formula	space group	system	method	remark	result	expt.
RbCrCl3	C2/c	-	HSE06	not the ground state	computed largest energy gap near the Fermi level 3.312 eV; computed ε(lowest unoccupied) − ε(highest occupied) 3.312 eV; maximum site-projected spin moment 3.603 μ_B	-
β-NaFeO2-type zinc germanium dinitride	-	F incorporated on the N sublattice (F(N)) (site 1 of 2), site fraction 1/16	PBEsol	-	computed largest energy gap near the Fermi level 1.928 eV; computed ε(lowest unoccupied) − ε(highest occupied) 1.928 eV	ZnGeN2 (Pna21): band gap 3.4 eV (vapor-liquid-solid grown, photoluminescence)